Computed values

Compound; Space group; Case; Method; Calculated Eg (direct) [eV]; lab value
Cd3Mg3Se5Te; P3m1, trigonal; -; CAM-B3LYP; 4.386; -
ScIn2N3; Immm, orthorhombic; -; DFT (PBEsol); 1.314; -
wurtzite MgSe; P63mc, hexagonal; (0001) plane strained biaxially by -1%; hybrid DFT (HSE06); 3.724; unstrained MgSe (zincblende, F-43m): band gap = 4.0 eV
MgIn2GeN4; I-4, tetragonal; -; HLE17; 1.330; -
MgTiRhAl; F-43m, cubic; cell parameters taken from MgTiRhGa; DFT (LDA); 1.416; -
Hg4Be3Se2Te5; R3m, rhombohedral; -; PBE0+SOC; 0.642; -
ordered Sn0.5Ge0.5O2; Pmn21, orthorhombic; -; hybrid DFT (HSE06); 3.006; -
BeHgZnS3; Imm2, orthorhombic; (100) plane strained biaxially by +1.5%; WC; 1.049; -